Calculations on the reaction O-H* + Zr(NMe2)4 → O-Zr(NMe2)3* + HNMe2 (Zr(NMe2)4 = tetrakis(dimethylamido)zirconium) at a full inhibitor layer of acetic acid (bound by AcOH + OH* → C2H3O2* + H2O; 3.4 per nm²) on non-crystalline SiO<sub>2</sub> with 4.1 surface OH groups per square nanometer (1.45 nm² of surface per supercell) with optB88-vdW//r2SCAN+rVV10 (remark: not checked against measurements; from a constrained structure, not a true saddle; one patch of a glass that a learned potential made; the slab has a lower form) yield an E<sub>TS</sub> relative to the separated reactants of -0.21 eV and an activation energy from the adsorbed state of 1.09 eV.